Computed values

Compound & Space group & Method & DOS at E$_F$ [per eV per atom] \\
\hline
HfNb3Mo2 & P4/mmm & r²SCAN & 1.07 \\
orthorhombic ScTi$_4$N$_5$ & Immm & r²SCAN & 0.37 \\
tetragonal Ag$_3$Zn$_{12}$Ga & P4/mmm & r²SCAN & 0.30 \\
monoclinic Hf$_{10}$C$_9$ & C2/c & r²SCAN & 0.20 \\
SmH2 & Fm-3m & r²SCAN & 0.23 \\
Ca3ZnIn & Cmcm & r²SCAN & 0.58 \\
Ag7Zn2InSb2 & Cmmm & r²SCAN & 0.26 \\
Au3In2Ga & Cmcm & r²SCAN & 0.33 \\
La2Pt3AuSn4 & P-4m2 & r²SCAN & 0.41 \\
tetragonal Sc$_5$Mg$_2$NiPd$_2$ & P4/mbm & r²SCAN & 0.73 \\
orthorhombic GdVB$_4$ & Pbam & r²SCAN & 0.21 \\
Nb6FeAl2 & P-62m & r²SCAN & 0.60 \\
tetragonal HfCd & P4/nmm & r²SCAN & 0.50 \\
monoclinic PtInTe$_4$ & C2/m & r2SCAN+rVV10 & 0.38 \\
tetragonal Mo$_2$CuGa$_5$ & P-4m2 & r²SCAN & 0.12 \\
orthorhombic Pd$_2$Pt$_3$Zn$_3$ & Immm & r²SCAN & 0.37 \\
orthorhombic TaWB$_3$ & Cmcm & r²SCAN & 0.27 \\
orthorhombic CaLa$_3$Ag$_2$ & Pmc2$_1$ & r²SCAN & 1.08 \\
orthorhombic Sc$_2$NiPt & Amm2 & r²SCAN & 0.74 \\
monoclinic Hf$_2$ZrFe$_2$Pd$_2$As$_4$ & Pm & r²SCAN & 0.17 \\
orthorhombic Ni$_2$GaGe$_3$ & C222$_1$ & r²SCAN & 0.23 \\
monoclinic Ca$_2$Rh$_2$Ge & C2/c & r²SCAN & 0.42 \\
hexagonal CaRh$_3$ZnGa & P-6m2 & r²SCAN & 0.47 \\
orthorhombic CuPdAsS$_2$ & Cmc2$_1$ & r²SCAN & 0.29 \\